Calculated properties

r2SCAN meta-GGA gives In on Si's site next to interstitial C in diamond cubic Si (space group Fd-3m) (net spin 1 μB at charge 0 and 0 μB at charge -1) (remark: such values missed their lab check) a relaxation energy in charge state 0, from the equilibrium geometry of charge state -1 of 0.08 eV, a Huang–Rhys factor on the q = 0 potential energy surface, starting from the q = -1 structure of 2.7, an effective mode energy in charge state 0, one-dimensional 0/-1 configuration coordinate of 29 meV, a relaxation energy in charge state -1, from the equilibrium geometry of charge state 0 of 0.08 eV, a Huang–Rhys factor on the q = -1 potential energy surface, starting from the q = 0 structure of 2.7 and an effective mode energy in charge state -1, one-dimensional 0/-1 configuration coordinate of 30 meV. r2SCAN meta-GGA predicts that a complex of substitutional Al on the Hf site and substitutional Al on the Hf site in baddeleyite-type HfO2 (total spin moment of 1 μB in the -1 charge state and 0 μB in the -2 charge state, with a metastable structure in the -1 charge state) (remark: one charge is never the lowest (negative U); from an extrapolated curve; such values missed their lab check) has a relaxation energy in charge state -1, from the equilibrium geometry of charge state -2 of 0.83 eV and a Huang–Rhys factor on the q = -1 potential energy surface, starting from the q = -2 structure of 23. HSE06 hybrid DFT predicts that vanadium (V, which isn't a vacancy) on Zn's site in wurtzite ZnO (space group P63mc) (net spin 1 μB at charge +2 and 2 μB at charge +1) (remark: such values missed their lab check) has a relaxation energy in charge state +2, from the equilibrium geometry of charge state +1 of 1.11 eV, a Huang–Rhys factor on the q = +2 potential energy surface, starting from the q = +1 structure of 19, an effective mode energy in charge state +2, one-dimensional +2/+1 configuration coordinate of 55 meV, a relaxation energy in charge state +1, from the equilibrium geometry of charge state +2 of 1.16 eV, a Huang–Rhys factor on the q = +1 potential energy surface, starting from the q = +2 structure of 21 and an effective mode energy in charge state +1, one-dimensional +2/+1 configuration coordinate of 53 meV. r2SCAN meta-GGA predicts that antisite O on the N sublattice in Si2N2O (space group Cmc2_1) (total spin moment of 0 μB in the -1 charge state and 1 μB in the -2 charge state, with a metastable structure in the -2 charge state) (remark: one charge is never the lowest (negative U); one charge would lose its carrier to a band; from an extrapolated curve; such values missed their lab check) has a relaxation energy in charge state -2, from the equilibrium geometry of charge state -1 of 1.19 eV and a Huang–Rhys factor on the q = -2 potential energy surface, starting from the q = -1 structure of 34. HSE06 hybrid DFT predicts that the As–vacancy pair in cubic diamond (C) (net magnetization 1 μB (q = 0), 0 μB (q = -1)) (remark: such values missed their lab check) has a relaxation energy in charge state 0, from the equilibrium geometry of charge state -1 of 0.08 eV, a Huang–Rhys factor on the q = 0 potential energy surface, starting from the q = -1 structure of 0.79, an effective mode energy in charge state 0, one-dimensional 0/-1 configuration coordinate of 104 meV, a relaxation energy in charge state -1, from the equilibrium geometry of charge state 0 of 0.09 eV, a Huang–Rhys factor on the q = -1 potential energy surface, starting from the q = 0 structure of 0.79 and an effective mode energy in charge state -1, one-dimensional 0/-1 configuration coordinate of 108 meV. r2SCAN meta-GGA gives a complex of substitutional N on the O site and a missing O atom in β-Ga2O3 (O sites: CN = 4 to Ga, d_avg = 2.01 Å, and CN = 3 to Ga, d_avg = 1.87 Å, M = 1 μB (q = 0), 0 μB (q = -1), metastable at q = 0) (remark: one charge is never the lowest (negative U); such values missed their lab check) a relaxation energy in charge state 0, from the equilibrium geometry of charge state -1 of 1.03 eV, a Huang–Rhys factor on the q = 0 potential energy surface, starting from the q = -1 structure of 34, an effective mode energy in charge state 0, one-dimensional 0/-1 configuration coordinate of 24 meV, a relaxation energy in charge state -1, from the equilibrium geometry of charge state 0 of 1.26 eV, a Huang–Rhys factor on the q = -1 potential energy surface, starting from the q = 0 structure of 35 and an effective mode energy in charge state -1, one-dimensional 0/-1 configuration coordinate of 31 meV. HSE06 hybrid DFT gives H at an interstitial site in fluorite CaF2 (net magnetization 1 μB (q = 0), 0 μB (q = -1)) (remark: one charge is never the lowest (negative U); such values missed their lab check) a relaxation energy in charge state 0, from the equilibrium geometry of charge state -1 of 2.14 eV, a Huang–Rhys factor on the q = 0 potential energy surface, starting from the q = -1 structure of 48, an effective mode energy in charge state 0, one-dimensional 0/-1 configuration coordinate of 41 meV, a relaxation energy in charge state -1, from the equilibrium geometry of charge state 0 of 2.12 eV, a Huang–Rhys factor on the q = -1 potential energy surface, starting from the q = 0 structure of 47 and an effective mode energy in charge state -1, one-dimensional 0/-1 configuration coordinate of 42 meV. HISS gives substitutional Si on the Hf site in ZrHfO4 (space group Pc) (total spin moment of 0 μB in the 0 charge state and 1 μB in the -1 charge state, with a metastable structure in the -1 charge state) (remark: it has rearranged away from the named sites; from an extrapolated curve; such values missed their lab check) a relaxation energy in charge state -1, from the equilibrium geometry of charge state 0 of 0.97 eV and a Huang–Rhys factor on the q = -1 potential energy surface, starting from the q = 0 structure of 18. HSE06 hybrid DFT gives substitutional Au on the Zr site in monoclinic ZrO2 (net magnetization 1 μB (q = -4), 0 μB (q = -5)) (remark: it has rearranged away from the named sites; one charge is never the lowest (negative U); an unsure charge correction; such values missed their lab check) a relaxation energy in charge state -4, from the equilibrium geometry of charge state -5 of 1.16 eV, a Huang–Rhys factor on the q = -4 potential energy surface, starting from the q = -5 structure of 53, an effective mode energy in charge state -4, one-dimensional -4/-5 configuration coordinate of 18 meV, a relaxation energy in charge state -5, from the equilibrium geometry of charge state -4 of 1.49 eV, a Huang–Rhys factor on the q = -5 potential energy surface, starting from the q = -4 structure of 55 and an effective mode energy in charge state -5, one-dimensional -4/-5 configuration coordinate of 24 meV. HSE06 hybrid DFT predicts that a complex of substitutional P on the C site and a missing C atom in 4H-SiC (hh configuration (hexagonal C site + hexagonal C site), total magnetic moment 1 μB for q = 0 and 0 μB for q = -1) (remark: one charge is never the lowest (negative U); such values missed their lab check) has a relaxation energy in charge state 0, from the equilibrium geometry of charge state -1 of 0.60 eV, a Huang–Rhys factor on the q = 0 potential energy surface, starting from the q = -1 structure of 20, an effective mode energy in charge state 0, one-dimensional 0/-1 configuration coordinate of 27 meV, a relaxation energy in charge state -1, from the equilibrium geometry of charge state 0 of 0.70 eV, a Huang–Rhys factor on the q = -1 potential energy surface, starting from the q = 0 structure of 19 and an effective mode energy in charge state -1, one-dimensional 0/-1 configuration coordinate of 33 meV. HISS predicts that a complex of substitutional Se on the As site and a missing As atom in zinc-blende GaAs (space group F-43m) (net magnetization 0 μB (q = +2), 1 μB (q = +1)) (remark: one charge is never the lowest (negative U); the pair isn't bound at some charges; such values missed their lab check) has a relaxation energy in charge state +2, from the equilibrium geometry of charge state +1 of 0.55 eV and a relaxation energy in charge state +1, from the equilibrium geometry of charge state +2 of 0.60 eV. HSE06 hybrid DFT predicts that S on Zn's site in zinc-blende ZnS (space group F-43m) (net spin 0 μB at charge 0 and 1 μB at charge -1) (remark: such values missed their lab check) has a relaxation energy in charge state 0, from the equilibrium geometry of charge state -1 of 0.96 eV and a relaxation energy in charge state -1, from the equilibrium geometry of charge state 0 of 1.24 eV. r2SCAN meta-GGA predicts that a complex of substitutional S on the O site and substitutional Zr on the Si site in low quartz (SiO2) (net magnetization 0 μB (q = 0), 1 μB (q = -1)) (remark: from an extrapolated curve; such values missed their lab check) has a relaxation energy in charge state -1, from the equilibrium geometry of charge state 0 of 1.11 eV and a Huang–Rhys factor on the q = -1 potential energy surface, starting from the q = 0 structure of 42. HSE06 hybrid DFT gives interstitial O in wurtzite AlN (space group P63mc) (net spin 1 μB at charge +1 and 0 μB at charge 0) (remark: the same atoms are lower as another defect; from an extrapolated curve; such values missed their lab check) a relaxation energy in charge state +1, from the equilibrium geometry of charge state 0 of 1.45 eV and a Huang–Rhys factor on the q = +1 potential energy surface, starting from the q = 0 structure of 33. HSE06 hybrid DFT gives substitutional Fe on the Y site in cubic Y2O3 (space group Ia-3) (Y site surrounded by 6 O atoms averaging 2.28 Å away, m_tot(q = 0) = 5 μB, m_tot(q = -1) = 4 μB) (remark: such values missed their lab check) a relaxation energy in charge state 0, from the equilibrium geometry of charge state -1 of 1.23 eV, a Huang–Rhys factor on the q = 0 potential energy surface, starting from the q = -1 structure of 23, an effective mode energy in charge state 0, one-dimensional 0/-1 configuration coordinate of 51 meV, a relaxation energy in charge state -1, from the equilibrium geometry of charge state 0 of 1.22 eV, a Huang–Rhys factor on the q = -1 potential energy surface, starting from the q = 0 structure of 24 and an effective mode energy in charge state -1, one-dimensional 0/-1 configuration coordinate of 46 meV. HISS predicts that substitutional Li on the Al site in α-Al2O3 (space group R-3c) (net magnetization 1 μB (q = +1), 0 μB (q = 0)) (remark: such values missed their lab check) has a relaxation energy in charge state +1, from the equilibrium geometry of charge state 0 of 1.53 eV, a Huang–Rhys factor on the q = +1 potential energy surface, starting from the q = 0 structure of 22, an effective mode energy in charge state +1, one-dimensional +1/0 configuration coordinate of 61 meV, a relaxation energy in charge state 0, from the equilibrium geometry of charge state +1 of 1.73 eV, a Huang–Rhys factor on the q = 0 potential energy surface, starting from the q = +1 structure of 24 and an effective mode energy in charge state 0, one-dimensional +1/0 configuration coordinate of 66 meV. r²SCAN+rVV10 with HSE06 band edges gives interstitial P in orthorhombic Sb2Se3 (space group Pnma) (remark: a lower state may be missing; unreliable, as a larger cell changes the relaxation energy greatly) a Franck-Condon shift d_FC for capture of a hole by a center of charge +2 of 0.51 eV. r2SCAN meta-GGA gives substitutional Pd on the Mg site in rock-salt MgO (net magnetization 1 μB (q = +1), 2 μB (q = 0)) (remark: such values missed their lab check) a relaxation energy in charge state +1, from the equilibrium geometry of charge state 0 of 1.23 eV, a Huang–Rhys factor on the q = +1 potential energy surface, starting from the q = 0 structure of 17, an effective mode energy in charge state +1, one-dimensional +1/0 configuration coordinate of 65 meV, a relaxation energy in charge state 0, from the equilibrium geometry of charge state +1 of 1.42 eV, a Huang–Rhys factor on the q = 0 potential energy surface, starting from the q = +1 structure of 20 and an effective mode energy in charge state 0, one-dimensional +1/0 configuration coordinate of 67 meV. DD-r²SCAN gives a complex of substitutional B on the Si site and a missing N atom in β-Si3N4 (N site surrounded by 3 Si atoms averaging 1.73 Å away, m_tot(q = +1) = 1 μB, m_tot(q = 0) = 0 μB) (remark: one charge is never the lowest (negative U); such values missed their lab check) a relaxation energy in charge state +1, from the equilibrium geometry of charge state 0 of 1.48 eV, a Huang–Rhys factor on the q = +1 potential energy surface, starting from the q = 0 structure of 38, an effective mode energy in charge state +1, one-dimensional +1/0 configuration coordinate of 35 meV, a relaxation energy in charge state 0, from the equilibrium geometry of charge state +1 of 1.78 eV, a Huang–Rhys factor on the q = 0 potential energy surface, starting from the q = +1 structure of 35 and an effective mode energy in charge state 0, one-dimensional +1/0 configuration coordinate of 47 meV. DD-r²SCAN predicts that substitutional Os on the Ti site in antiferrodistortive TiSrO3 (net magnetization 0 μB (q = +4), 1 μB (q = +3)) (remark: depends on the cell's size; may include a distortion of the host itself; such values missed their lab check) has a relaxation energy in charge state +4, from the equilibrium geometry of charge state +3 of 0.75 eV, a Huang–Rhys factor on the q = +4 potential energy surface, starting from the q = +3 structure of 16, an effective mode energy in charge state +4, one-dimensional +4/+3 configuration coordinate of 36 meV, a relaxation energy in charge state +3, from the equilibrium geometry of charge state +4 of 0.78 eV, a Huang–Rhys factor on the q = +3 potential energy surface, starting from the q = +4 structure of 16 and an effective mode energy in charge state +3, one-dimensional +4/+3 configuration coordinate of 37 meV. HISS gives substitutional vanadium on the B site in cubic BAs (total spin moment of 2 μB in the 0 charge state and 3 μB in the -1 charge state, with a metastable structure in the -1 charge state) (remark: such values missed their lab check) a relaxation energy in charge state 0, from the equilibrium geometry of charge state -1 of 0.23 eV, a Huang–Rhys factor on the q = 0 potential energy surface, starting from the q = -1 structure of 15, an effective mode energy in charge state 0, one-dimensional 0/-1 configuration coordinate of 15 meV, a relaxation energy in charge state -1, from the equilibrium geometry of charge state 0 of 0.20 eV, a Huang–Rhys factor on the q = -1 potential energy surface, starting from the q = 0 structure of 14 and an effective mode energy in charge state -1, one-dimensional 0/-1 configuration coordinate of 14 meV. r2SCAN meta-GGA predicts that P on N's site next to a vacancy of Ga in wurtzite GaN (space group P63mc) (net spin 0 μB at charge -1 and 1 μB at charge -2) (remark: the same atoms are lower as another defect; such values missed their lab check) has a relaxation energy in charge state -1, from the equilibrium geometry of charge state -2 of 0.47 eV, a Huang–Rhys factor on the q = -1 potential energy surface, starting from the q = -2 structure of 18, an effective mode energy in charge state -1, one-dimensional -1/-2 configuration coordinate of 20 meV, a relaxation energy in charge state -2, from the equilibrium geometry of charge state -1 of 1.06 eV, a Huang–Rhys factor on the q = -2 potential energy surface, starting from the q = -1 structure of 37 and an effective mode energy in charge state -2, one-dimensional -1/-2 configuration coordinate of 26 meV. HSE06 hybrid DFT predicts that H at an interstitial site in cubic ZnSe (net magnetization 0 μB (q = +1), 1 μB (q = 0)) (remark: a lower electronic state was found; one charge is never the lowest (negative U); such values missed their lab check) has a relaxation energy in charge state +1, from the equilibrium geometry of charge state 0 of 2.79 eV. r²SCAN with HSE06 band edges gives Ni on Ge's site in diamond-cubic Ge (space group Fd-3m) (remark: an unsure finite-size correction; unreliable, as a larger cell changes the relaxation energy greatly; this method missed its lab check on levels) a lattice relaxation energy for electron capture by the 0 charge state of 0.14 eV.